free-standing ($\bar{1}$11) slab of monoclinic (P21/c) HfO$_2$ with 6 cation layers, bare, doped with 1 Ti for Hf per 44 Å² cell, dopants in the middle layers
functional: one-shot HSE06 on r2SCAN+rVV10 orbitals and geometries
remark: not checked against measurements
solution energy E$_{sol}$ referenced to rutile-phase TiO$_2$ and monoclinic HfO$_2$: 0.372 eV per Ti

isolated slab with 6 metal-atom layers built from bulk P42/nmc Hf$_{0.5}$Zr$_{0.5}$O$_2$ in the (101) orientation, indexed on a 3.6 × 3.6 × 5.2 Å cell, Hf and Zr in alternate planes, bare, doped with 1 Ti for Hf per 45 Å² cell, dopants in the middle layers
functional: r2SCAN+rVV10
remark: not checked against measurements
solution energy E$_{sol}$ referenced to rutile-phase TiO$_2$ and monoclinic HfO$_2$: 0.170 eV per Ti
absolute difference in vacuum-level step between the doped and undoped films: 0.02 eV